LDA on r²SCAN+rVV10 geometries gives a free-standing (001)-oriented anatase TiO2 film (I41/amd, 8 cation layers thick) (clean surface) (remark: not checked against measurements; these methods wrongly put other TiO2 phases below rutile) a total energy referenced to the bulk rutile structure (space group P42/mnm) of 259.3 meV per cation and a bulk transformation energy from rutile (P42/mnm) to the polymorph from which the slab was cut of -35.8 meV per cation.

r²SCAN + Landauer transport gives N at the (20-21)[1-210] symmetric tilt grain boundary in hcp Ru (interstitially segregated, 4.18 solute atoms per square nanometre) (remark: this method missed its lab check on pure metals' clean boundaries; may not be converged) a ΔRA relative to the clean boundary of 0.068 fΩ m², a RA of 0.534 fΩ m², a mean electron reflectivity of 44.5 % and an area-normalized Landauer conductance of 0.8329 ×10¹⁵ S/m².

r²SCAN ΔSCF on r²SCAN+rVV10 geometries predicts that a C atom (in C2H7HfO2; bonded to 3 H and O; one of 2 alike) of the adsorbed product of the step O-Hf(OMe)3* → O-HfH(OMe)2* + H2C=O (earlier: Hf(OMe)4 monomer binds at O-H and loses OMe as MeOH) on α-cristobalite SiO2(101) surface with 4.9 single silanol groups per nm² (areal coverage of 0.61 per square nanometer) (remark: its lab check passed, but had no case like this; the product may have lower forms) has a C 1s core-level binding energy (CLBE, from the surface's pre-adsorption vacuum level, aligned to one measured peak) of 291.81 eV.

DFT-r2SCAN predicts that Sr on Ga's site in wurtzite GaN (P63mc) has a nearest-neighbour Sr–N distance, charge state +1 of 2.32 Å, a distance of the Sr atom from the lattice site, charge +1 of 0.09 Å, a nearest-neighbour Sr–N distance, charge state 0 of 2.28 Å, a distance of the Sr atom from the lattice site, charge 0 of 0.19 Å, a nearest-neighbour Sr–N distance, charge state -1 of 2.30 Å and a distance of the Sr atom from the lattice site, charge -1 of 0.03 Å.

DFT (LDA) gives ZnO (wurtzite, P6_3mc) ((0001) film, ε_xx = ε_yy = -3%) (remark: not checked against measurements) a static relative permittivity ε_r normal to c at constant strain of 9.08 and a static relative permittivity ε_r along c at constant strain of 9.55.

LAK on r²SCAN geometries predicts that an O atom (bonded to 1 Ga and 3 Zn; 3.96 Å from the defect) at interstitial H (charge -1; as a hydroxyl; nearest metals Zn at 2.4 Å, Zn at 2.5 Å, Ga at 2.5 Å, Ga at 2.8 Å and In at 3.2 Å) in amorphous In-Ga-Zn oxide (In:Ga:Zn = 1:1:4) (remark: such values missed their lab check; a learned potential made the glass; it may ionize in a larger cell; metals trap two of the electrons, and in HSE06 such forms are almost never as stable as charge +1; includes a lasting rearrangement of the glass) has a ¹⁷O QCC (C_Q) of -1.88 MHz.

r²SCAN+rVV10//rev-vdW-DF2 gives Al(N(CH3)2)(CH3O) adsorbed on Al-terminated Al3Ta(110) (remark: the same calculation in rev-vdW-DF2 missed its lab check) a ΔE_f (vs. Al(s), CH4(g), NH3(g), H2O(g), H2(g)) of 0.51 eV.

PBEsol + defect scattering theory gives Cl(i) in AlHf (Cmcm, no. 63) (remark: not checked against measurements) an orientationally averaged specific residual resistivity (dilute limit) of 29.0 μΩ cm per at.%.

RPBE on r²SCAN+rVV10 geometries gives single K atom on freestanding pristine monolayer 1T-PtSe2 (remark: the same calculation in r2SCAN+rVV10 missed its lab check; may not be converged) a saddle-point energy for passing through, measured from the free-atom limit of 2.88 eV.

transition-state theory with Eckart tunneling on ωB97M-V//ωB97X-D3(BJ) predicts that the gas-phase protolysis Ir(MeCp)(chd) + HCOOH → Ir(HCOO)(chd) + MeCpH (MeCpH: 1-methylcyclopentadiene, chd: 1,3-cyclohexadiene) (remark: this method missed its lab check on rates) has a decadic logarithm of the fraction of reactive collisions in the infinite-pressure limit at 100 °C of -25.2, a decadic logarithm of the fraction of reactive collisions in the infinite-pressure limit at 200 °C of -21.2, a decadic logarithm of the fraction of reactive collisions in the infinite-pressure limit at 300 °C of -18.5 and a decadic logarithm of the fraction of reactive collisions in the infinite-pressure limit at 400 °C of -16.6.

ωB97M-V/SMD//B3LYP-D4 gives the third transition state in the aqueous cleavage of the Si-N bond of Si(NH2)3-NH2 (a cluster model of silicon nitride) by HF with H3PO4 (3 further explicit waters, etchant at 1 mol/L, its parts already together, associative path; at this point: Si-O forms and H transfer) a Wiberg bond index (WBI) for the Si-N bond to the departing group of 0.53, an IAO net charge q(Si) of the central atom of 1.82 e, an IAO partial charge of the leaving nitrogen atom of -0.79 e and a WBI(Si–O, forming) of 0.07.

PBE0-D3(BJ)//ωB97X-D3(BJ) predicts that the gas-phase reaction WF6 + SiH(OSiH3)3 → WHF5 + SiF(OSiH3)3 (second reactant: a molecular model of a hydride; surface modeled: silica) (remark: not checked against measurements) has an enthalpy of reaction at 298 K of 18.0 kJ mol⁻¹.

r²SCAN+rVV10 gives polar orthorhombic (Pca21) HfO2 with Ti on 6.25% of the cation sites ((111) film at +3% biaxial strain, one quasi-random Hf30Ti2O64 cell, uniform polarization reversal through the tetragonal structure) an average anion displacement during polarization switching, measured against the cations of 0.457 Å and a mean effective charge of an anion over its switching displacement of -1.92 e.

dielectric-dependent range-separated hybrid r²SCAN predicts that substitutional molybdenum on the sulfur sublattice of a suspended 2H-MoS2 monolayer at 2% compressive biaxial strain has a most stable charge state for E_F at midgap of 0.00 e, a most positive thermodynamically stable charge of 1 e and a stable charge state, min. of -1 e.

ωB97M-V//PBE0-D3(BJ) gives the gas-phase reaction GeMe3Cl → GeMe2Cl + Me a bond dissociation enthalpy, ΔH_298 of 334.9 kJ mol⁻¹, a reaction Gibbs free energy at 298 K and 1 bar of 284 kJ mol⁻¹, a reaction Gibbs free energy at 500 K and 1 bar of 249 kJ mol⁻¹ and a reaction Gibbs free energy at 700 K and 1 bar of 214 kJ mol⁻¹.

DFT-PBEsol gives vacancy-compensated Sc-doped Pca2₁ Hf0.5Zr0.5O2, Sc on 18.8% of cation sites and vacancies on 4.69% of O sites (cell and ions relaxed to zero stress, single Hf13Zr13Sc6O61 SQS cell) (remark: not checked against measurements; the polar phase is strongly distorted; a more distorted form of the stress-free polar phase is lower) an a of 5.167 Å, a b-axis lattice parameter of 5.047 Å and a c-axis lattice constant of 5.069 Å.

r²SCAN-D4/SMD//B3LYP-D4 gives Si–O bond cleavage in Si(OSiH3)2(OH)-OSiH3 (a cluster model of SiO2) by HF together with H3O⁺ in aqueous solution (3 additional explicit water molecules, 1 M preassociated etchant, associative pathway) (remark: this method missed its lab check) a free energy of the pre-reaction complex with respect to the isolated reactants at 25 °C of 24.8 kJ mol⁻¹, an activation free energy ΔG‡ from the isolated reactants to TS1 at 25 °C (H transfer with formation of the Si-F bond) of 66.9 kJ mol⁻¹, a ΔG of the first intermediate (adduct) vs. separated reactants at 25 °C of 48.2 kJ mol⁻¹, a ΔG‡(TS2, H transfer) measured from the separated reactants at 25 °C of 47.6 kJ mol⁻¹, a relative free energy at 25 °C of the adduct formed as the second intermediate, with the sum of the isolated reactants set to zero of 44.4 kJ mol⁻¹ and a free energy of the product complex with respect to the isolated reactants at 25 °C of 21.0 kJ mol⁻¹.

CCSD(T)//ωB97X-D3(BJ) gives the process CoF(CO)(g) + e⁻ → Co(CO)(g) + F⁺(g) + 2e⁻ (remark: not checked against measurements) a 0 K thermochemical limit for the reaction of 22.89 eV.

transition-state theory on ωB97M-V predicts that the gas-phase reaction BMe2Et → BHMe2 + C2H4 (remark: not checked against measurements) has a log10 k∞ (s⁻¹) at 200 °C of -4.6, a log10 k∞ (s⁻¹) at 300 °C of -1.7 and a log10 k∞ (s⁻¹) at 400 °C of 0.4.

r²SCAN-D4//ωB97X-D3(BJ) gives the electron-induced heterolysis Ge(SH)3 → Ge(SH)2⁺ + SH⁻ in the gas phase (remark: not checked against measurements) a 0 K thermochemical limit for the reaction of 8.08 eV.

LAK + Landauer transport gives interstitial C at the Σ = 51 asymmetric grain boundary (1 -4 0)/(-10 -2 7) (48.9°) in bcc-Mo (123 sites prescreened with a machine-learned potential, this one at rank 90 from the most stable, 0.81 solute atoms per square nanometre) (remark: the same calculation in r2SCAN missed its lab check on pure metals' clean boundaries) a ΔRA relative to the clean boundary of 0.016 fΩ m², a RA of 1.08 fΩ m², a mean electron reflection probability for incidence from the (1 -4 0) grain of 56.9 %, a mean electron reflection probability for incidence from the (-10 -2 7) grain of 54.8 % and an area-normalized Landauer conductance of 0.5159 ×10¹⁵ S/m².

DFT-HSE06 gives a Ga dangling bond (backed by three N) with added Cl near the interface of Al2SiO5 on GaN(0001) (0.8 Å from the Al2SiO5/Ga-face GaN(0001) interface (interface 1), on the GaN side) (remark: one site in one model; a lower structure may be missing; the passivant also bonds to other atoms; includes a wider rearrangement of the stack; this method missed its lab check) an ε(+2/0) − E_VBM, GaN of 0.60 eV.

LAK ΔSCF on r²SCAN geometries predicts that a Zn atom (with a share of the trapped electrons; neighbours O at 1.92, 1.97 and 2.01 Å; nearest metal In at 2.70 Å; 4.62 Å from the defect) at interstitial H (charge -1; as a hydroxyl; nearest metals In at 2.5 Å, In at 2.7 Å, Ga at 2.9 Å, In at 3.0 Å and Ga at 3.0 Å) in low-density non-crystalline InGaZnO4 (mass density 5.53 g/cm³) (remark: not checked against measurements; a learned potential made the glass; it may ionize in a larger cell; metals trap two of the electrons, and in HSE06 such forms are almost never as stable as charge +1; without the cell's charged background, about 0.2 eV higher per unit of positive charge) has a Zn 2p core-level binding energy shift relative to the Zn average in the defect-free film of -0.47 eV.

r²SCAN+rVV10//rev-vdW-DF2 gives Al(C2H5)Cl2* → AlCl2* + C2H5* on Al/Co-terminated CoAl(110) (remark: this method puts whole depositions too far uphill; the slab's lower magnetic state isn't used) a reaction energy with each species adsorbed separately of -0.55 eV.